Computed values

GFN1-xTB (tight binding) run on Mo2SSe3 (Imm2), -1% biaxial strain in the (010) plane (remark: doubtful: it relaxed to a cell whose proportions differ from the given one's by over 8%) finished: hole eff. mass (directional harmonic avg.) = 1.394 m_0, E_strained − E_unstrained = 2.013 meV per atom, mean in-plane normal stress in the tension-positive convention = -1.666 GPa
WC run on HfBr2, two-dimensional (2D) nanosheet (remark: doubtful) finished: hole eff. mass (directional harmonic avg.) = 0.928 m_0
mBJ run on GeC3O8 (C2), +3% uniaxial strain along [100], other dimensions held finished: hole eff. mass (directional harmonic avg.) = 2.721 m_0
LDA run on Ga2S2Te (I4_1md, No. 109), +2.4% biaxial strain in the (001) plane, other dimensions held finished: hole eff. mass (directional harmonic avg.) = 1.803 m_0
PBE run on monoclinic WO3 (P21/c), -1.6% uniaxial strain along [100] (remark: doubtful) finished: hole eff. mass (directional harmonic avg.) = 1.882 m_0
PBE run on rhombohedral YOF (R-3m), +2.4% biaxial strain in the (0001) plane, other dimensions held finished: hole eff. mass (directional harmonic avg.) = 2.598 m_0
revPBE+D3(BJ) run on Be4SeS3 (P-43m) finished: hole eff. mass (directional harmonic avg.) = 0.426 m_0
PBE run on LaBi2AlO6 (R3, No. 146) (remark: doubtful) finished: hole eff. mass (directional harmonic avg.) = 2.598 m_0